Calculated properties

compound & symmetry & system & functional & remark & result \\
\hline
Ga$_{8}$Mg & I4/mmm & - & GGA-PBEsol & - & cell volume per atom 17.8 Å3/atom \\
Al$_{3}$NbTi$_{2}$ & Cmmm & neutral missing titanium atom (VTi), supercell size: 36 atoms, reference: pure elements & HSE & doubtful: it includes the strain energy of another functional's geometry & formation energy 2.49 eV \\
Nb$_{3}$Ti$_{7}$ & - & (100) slab, approximately 13 Å thick, indexed in the ordered unit cell, with Zr on the outermost Ti sites & GGA-PBEsol & - & DOS within ~0.2 eV of E$_{F}$ 1.568 states/eV per atom \\
(100) NiRhNb surface & Amm2 & 5.8 Å thick film & r²SCAN & - & ⟨d$_{NN}$⟩ 2.555 Å; extent of the slab's atomic coordinates along the surface normal 3.783 Å; shortest interatomic distance 2.519 Å \\
InPtF$_{6}$ & C2/m & - & rVV10 & without LO-TO splitting & highest optical phonon frequency at Γ 496 cm^-1 \\
potassium hexafluoroarsenate & C2/m & - & LDA & - & electron effective mass m* 0.86 m0 \\
NiSeS & P2$_{1}$3 & substitutional cobalt on the nickel site (CoNi), 1 in every 8 substituted & HSE & doubtful: the average over energy may be far from the value at the Fermi level itself, and can even change the other way & DOS within ~0.4 eV of E$_{F}$ 0.489 states/eV per atom \\
AlSr$_{3}$O$_{4}$H & I4/mcm & neutral missing aluminum atom (VAl), 36-atom supercell & rVV10 & - & net spin magnetic moment per cell 2.999 Bohr magnetons; highest spin magnetic moment among all atomic sites 0.554 Bohr magnetons \\